According to r2SCAN, Sn substituting for Nb in Ba2FeNbO6 (Fm-3m) (1 in 4) (remark: not the ground state) has a lattice constant a of 8.107 Å, a mean distance from the doped site to its 6 nearest neighbours of 2.086 Å and a change in volume per atom of -0.234 %.
According to mTASK, rock-salt mercury sulfide (Fm-3m) (remark: doubtful) has an extinction coefficient at 589 nm of 0.287.
At the r2SCAN level, Pt4Ni3Ga (I4/mmm) shows a net magnetic moment of 0.44 μB/atom.
According to PBEsol, the (010) surface of Ga2PSb (C2/m) (7.3 Å film) has a work function of 4.58 eV.
At the r2SCAN level, a (11-20)-oriented film of PbTe (lead telluride) (film thickness ~11 Å) shows a work function of 4.37 eV.
At the PBEsol level, neutral antisite Se on the Ag sublattice (site 2 of 3) in Ag5SnSe6 (C2/m) (relative to the pure elements, supercell of 36 atoms) shows a formation energy of 0.25 eV.
According to r2SCAN, Sc4AgCu2Ga (R-3m) has a lattice constant a of 4.680 Å and a lattice constant c of 23.01 Å.
According to PBE0, In3N2P (P1) (remark: doubtful) has a calculated widest gap near the Fermi level of 0.394 eV and a calculated gap between filled and empty levels of 0.394 eV.
According to r2SCAN, neutral antisite Mg on the Ag sublattice (site 4 of 5) in Ba2MgAg7 (P-4m2) (30 atoms per supercell) has a mean outward shift of the defect site's first shell of neighbours of 0.100 Å and a largest shift of a host atom of 0.325 Å.
At the r2SCAN level, the neutral Co self-interstitial in BaCoS2O8 (C2/m) (relative to the pure elements, supercell of 36 atoms) shows a formation energy of 3.18 eV.
According to r2SCAN+SOC, a neutral Mg vacancy (11-fold site) in BaMg6Ga4 (P-6m2) (33-atom cell, from the pure elements) (remark: doubtful: it includes the strain energy of another functional's geometry) has a formation energy of 1.28 eV.
According to GW (G₀W₀@r2SCAN), SrAgTeF (P4/nmm) has a calculated band gap of 2.45 eV.
According to PBEsol, a neutral Pd vacancy (6-fold site) in Y3Pd4Ga4 (C2/m) (33 atoms per supercell) (remark: doubtful: the average over energy may be far from the value at the Fermi level itself, and can even change the other way) has a density of states within about 0.4 eV of the Fermi level of 0.569 states/eV per atom.
At the r2SCAN level, a (11-20)-oriented NbMoRuC surface (P-6m2) (film 7.5 angstroms in thickness) shows a mean distance to the nearest neighbour of 2.203 Å, a distance between the film's outermost nuclei of 6.280 Å and a shortest distance between two atoms of 2.049 Å.
According to PET-OMat-S (machine-learned potential), a (0 0 1)-oriented Hf2Co4Ga3 surface (C2/m) (film 7.8 angstroms in thickness) has a surface energy of 1.13 J/m2.
At the r2SCAN+rVV10 level, Bi substituting for Cd in CdHg2ZnS4 (P3m1) (1 in 4) shows a substitution energy of 2.52 eV.